Simulation summary

Ge<sub>3</sub>C in C2/m, No. 12 was studied in PET-MAD-S 1.6 (machine-learned potential), where its Hill-averaged shear modulus G<sub>H</sub> equals 22.97 GPa and its VRH-averaged elastic modulus E equals 61.91 GPa.

Within PBE+D3(BJ), 4H-SnS<sub>2</sub> is found to have a Hill-averaged shear modulus G<sub>H</sub> of 23.72 GPa, a VRH-averaged elastic modulus E of 58.36 GPa and an energy relative to the Fd-3m phase of -4.10 meV atom⁻¹.

Within DFT-PBE, InBPAs in Pmm2, No. 25 is found to have a Hill-averaged shear modulus G<sub>H</sub> of 41.95 GPa and a VRH-averaged elastic modulus E of 107.5 GPa.

Within PBE+D3(BJ), 1T-SnSe<sub>2</sub> is found to have a Hill-averaged shear modulus G<sub>H</sub> of 19.57 GPa, a VRH-averaged elastic modulus E of 49.31 GPa, a C<sub>11</sub> of 102.7 GPa, a C<sub>12</sub> of 28.34 GPa and a C<sub>13</sub> of 17.87 GPa.

Within SevenNet-0 (machine-learned potential), Ge<sub>3</sub>Hf<sub>3</sub>N<sub>8</sub> in P-6, No. 174 is found to have a Hill-averaged shear modulus G<sub>H</sub> of 34.45 GPa, a VRH-averaged elastic modulus E of 95.59 GPa, a C<sub>11</sub> of 181.7 GPa, a C<sub>12</sub> of 136.4 GPa, a C<sub>13</sub> of 95.67 GPa and a C<sub>33</sub> of 254.6 GPa.

Within PET-OMAD-S (machine-learned potential), LaRbAsCl in R3m, No. 160 is found to have a Hill-averaged shear modulus G<sub>H</sub> of 15.85 GPa, a VRH-averaged elastic modulus E of 40.20 GPa, a C<sub>11</sub> of 50.33 GPa, a C<sub>12</sub> of 23.46 GPa, a C<sub>13</sub> of 15.69 GPa and a C<sub>33</sub> of 50.16 GPa.

SnSiO4 in I-4 (on the lattice of GeSiO4) was studied in MACE-MPA-0+D3(BJ) (machine-learned potential), where its Hill-averaged shear modulus G<sub>H</sub> equals 5.47 GPa, its VRH-averaged elastic modulus E equals 15.26 GPa, its C<sub>11</sub> equals 46.24 GPa, its C<sub>12</sub> equals 3.37 GPa, its C<sub>13</sub> equals 26.40 GPa and its C<sub>33</sub> equals 28.95 GPa.

Within DFT (r2SCAN), orthorhombic tridymite (SiO<sub>2</sub>) in C222<sub>1</sub>, No. 20 is found to have a Hill-averaged shear modulus G<sub>H</sub> of 27.64 GPa and a VRH-averaged elastic modulus E of 57.15 GPa. When SiO2 (amorphous) is measured, the shear modulus is 30 GPa (288 K, fibre). When SiO2 (amorphous, vitreous) is measured, the Young's modulus is 73 GPa (298 K).

Cd3SSeTe in P3m1 was studied in Stillinger-Weber (force field), where its Hill-averaged shear modulus G<sub>H</sub> equals 27.50 GPa, its VRH-averaged elastic modulus E equals 69.73 GPa, its C<sub>11</sub> equals 85.94 GPa, its C<sub>12</sub> equals 31.06 GPa, its C<sub>13</sub> equals 30.04 GPa and its C<sub>33</sub> equals 96.83 GPa.

Within PET-MAD-S 1.6 (machine-learned potential), Zn<sub>4</sub>Mg<sub>2</sub>S<sub>3</sub>Se<sub>3</sub> in P3m1, No. 156 is found to have a Hill-averaged shear modulus G<sub>H</sub> of 25.67 GPa, a VRH-averaged elastic modulus E of 67.52 GPa, a C<sub>11</sub> of 98.20 GPa, a C<sub>12</sub> of 44.82 GPa, a C<sub>13</sub> of 36.03 GPa and a C<sub>33</sub> of 118.2 GPa.

ReWO<sub>6</sub> in P4/mmm, No. 123 was studied in MACE-MPA-0 (machine-learned potential), where its Hill-averaged shear modulus G<sub>H</sub> equals 115.7 GPa, its VRH-averaged elastic modulus E equals 293.1 GPa, its C<sub>11</sub> equals 359.8 GPa, its C<sub>12</sub> equals 237.9 GPa, its C<sub>13</sub> equals 32.30 GPa and its C<sub>33</sub> equals 561.0 GPa.

Within DFT (r2SCAN), InN in F-43m, No. 216 is found to have a Hill-averaged shear modulus G<sub>H</sub> of 55.26 GPa, a VRH-averaged elastic modulus E of 146.4 GPa, a C<sub>11</sub> of 177.5 GPa, a C<sub>12</sub> of 119.7 GPa, a C<sub>44</sub> of 85.12 GPa and a Poisson's ratio ν<sub>H</sub> in the Hill approximation of 0.324.